DFT results

r2SCAN+rVV10 shifted to the HSE06 gap run on Sr3GeSe4 in Pmm2 finished: direct-transition absorption onset at α = 10 × 10⁴ cm⁻¹ = 2.90 eV
r2SCAN with HSE06's shift run on glassy Ge–Te–Se (7 at.% Ge, 20 at.% Te and 73 at.% Se) finished: calculated Tauc-plot optical bandgap = 1.347 eV, n at 1550 nm = 2.862
HSE06 + spin-orbit coupling run on CsBeF3 in Pnma, holes (remark: The holes are so heavy that they may hop rather than move in bands, which the calculation assumes) finished: absolute Seebeck coefficient S(T = 300 K) at doping level N = 1e+18 cm⁻³ = 776 uV/K, absolute Seebeck coefficient S(T = 300 K) at doping level N = 1e+19 cm⁻³ = 577 uV/K, absolute Seebeck coefficient S(T = 300 K) at doping level N = 1e+20 cm⁻³ = 379 uV/K, absolute Seebeck coefficient S(T = 300 K) at doping level N = 1e+21 cm⁻³ = 182 uV/K
r2SCAN + spin-orbit coupling run on Mn2CoPd in P4/mmm finished: magnetocrystalline anisotropy constant = 0.20 MJ/m³, magnetocrystalline anisotropy (MCA) = 0.023 meV per magnetic atom, anisotropy field = 0.26 T, magnetic hardness parameter = 0.25, BH_max limit = 358 kJ/m³